Compound & Case & Functional & Remark & E(+2/0) − E_V in terms of the 4H-SiC valence band edge [eV] & E_C − ε(+2/0) of 4H-SiC [eV] & +2/0 trap level above the valence band edge of amorphous SiO₂ [eV] & Trap level (+2/0) below E_C of a-SiO₂ [eV] \\
\hline
a regular C-C bond near the interface of SiO2 on the polar faces of 4H-SiC (model 4) & 1.1 Å into the 4H-SiC from interface 1, the Si face, (0001), of 4H-SiC against SiO2, at a site bonded to 1 C + 3 Si & HSE06 & one site in one model; the defect moves or rebonds away from this site; this method missed its lab check & 0.10 & 3.04 & 2.61 & 4.86 \\